Computed values

the reaction Mo(CH2CHCH2)Cp(CO)2(g) + 3 CH3CH(CH3)OH(g) → Mo(s) + 3 CH3C(CH3)O(g) + 8/3 CH3CHCH2(g) + 2 CO(g) was studied in CCSD(T) with measured sublimation enthalpies, where its ΔH_298K for the reaction equals 1.46 eV.